Computed values

compound & symmetry & system & method & energy relative to the unstrained cell [meV/atom] & uniaxial stress, positive in tension [GPa] \\
\hline
tetragonal KLiTe & #129 & uniaxial strain ∥ [001]: +2%, transverse dimensions constant & vdW-DF-cx & 1.039 & 0.565 \\